Simulation summary

compound, system, method, remark, quadrupole coupling C_Q of ¹⁷O [MHz]
InGaZnO₄ (amorphous), "O atom (bonded to 2 Ga and 1 Zn; 2.94 Å from the defect) at interstitial H (charge -1; as a hydroxyl; nearest metals Zn at 2.4 Å, Ga at 2.4 Å, Zn at 2.7 Å, In at 3.1 Å and In at 3.3 Å)", HSE06 on r2SCAN geometries, "such values missed their lab check; a learned potential made the glass; metals trap two of the electrons, and in HSE06 such forms are almost never as stable as charge +1; includes a lasting rearrangement of the glass; the sign means little, as η is near 1", 3.15